Simulation summary

The point defect Ir_{Si} in beta-silicon nitride (space group P63/m) (charge 0, spin 1/2, about Cs symmetry, nucleus: Ir with 5 N at 1.86 to 2.49 Å, part of the defect and with the most spin) was studied in DFT-HSE06 (remark: transition-metal guests' couplings missed their lab check; the orbital term is left out, and may be large; the isotropic part lacks core polarization; in a test radical the isotropic part was over 25% off the all-electron value), where its anisotropic ¹⁹³Ir hyperfine constant b (A∥ = a + 2b) equals 21.0 MHz.